PBEsol gives Si: silicon with 1 B and 1 F added, and 3 Si removed, in charge state −1, structure 16afdf an energy relative to the initial configuration of -0.71 eV.